First-principles data

formula  case  method  remark  C_Q(⁷¹Ga) [MHz]  η (EFG)
amorphous InGaZnO4 (cooled at 3 K/ps)  Ga atom (bonded to 4 O at 1.82 to 1.87 Å), defect-free, quenched sample 7  r²SCAN  such values missed their lab check; a learned potential made the glass  13.3  0.64